Simulation summary

According to r²SCAN, a two-dimensional (2D) nanosheet of Al1 Ga1 In4 Se3 Te3 (+0.75% equibiaxial in-plane strain) has an average electron effective mass of 0.16 m0.
According to PET-MAD-S 1.6 (machine-learned potential), Al2 Ga3 In1 N6 (space group Cm, no. 8) has a formation enthalpy of -0.9 eV per atom.
According to GGA-PBEsol, bcc Mo has a density of states N(E) averaged over approximately EF ± 0.2 eV of 0.625 states/eV per atom, an avg. Fermi velocity vF of 8.000 10⁵ m/s, a Hill shear modulus of 129.5 GPa, a VRH Young's modulus of 336.2 GPa, an elastic stiffness coefficient c11 of 492.8 GPa and an elastic stiffness coefficient c12 of 170.0 GPa. Measurements on it find a shear modulus of 120 GPa (bcc), a Young's modulus of 317 GPa (polycrystal, as-rolled), a C11 of 465 GPa (bcc, single crystal) and a C12 of 176 GPa (bcc, single crystal, 298 K).
At the HSE06@PBE level, Ba2 O4 Sn1 (space group I4/mmm, no. 139) shows a computed minimum direct band gap of 4.279 eV.